According to HSE, CsCuTiSe3 in Cmc2_1 has a theoretical band gap of 1.2 eV.
At the G0W0 with spin-orbit coupling level, NbSe2Cl2 in C2/m shows a theoretical band gap of 1.8 eV.
According to HSE, LiLaTi2O6 in C2/m has a theoretical band gap of 4.5 eV.
According to r2SCAN+rVV10, potassium tetraselenotungstate (K2WSe4) in Pnma has a theoretical band gap of 1.4 eV.
At the r²SCAN level, Pd5InAs in P4/mmm shows a theoretical band gap of 0.0 eV.
At the r²SCAN level, Cu2OF2 in Ibam shows a theoretical band gap of 1.2 eV.
At the G0W0 with spin-orbit coupling level, K2GaAlTe4 in P42/mcm shows a theoretical band gap of 2.3 eV.
According to r²SCAN, Mo5Ni3P4 in Pm has a theoretical band gap of 0.0 eV.
According to HSE, TiMoRu2As2 in P-4m2 has a theoretical band gap of 0.1 eV.
At the vdW-DF-cx level, scheelite-type bismuth(III) arsenate shows a theoretical band gap of 3.0 eV.
According to HSE, double perovskite strontium aluminum niobate has a theoretical band gap of 4.5 eV.
According to HSE, PtGeP in P21/c has a theoretical band gap of 0.1 eV.
At the r²SCAN level, HgB2S4 in P-1 shows a theoretical band gap of 3.1 eV.
According to r2SCAN+rVV10, cesium peroxodisulfate (Cs2S2O8) in C2/m has a theoretical band gap of 4.7 eV.
According to HSE, RbHgBr3 in R-3c has a theoretical band gap of 0.6 eV.
At the r²SCAN level, NaLiAl in Imma shows a theoretical band gap of 0.0 eV.